Simulation summary

BaPt2As2(112) surface in P4/nmm by r²SCAN → work function 3.63 eV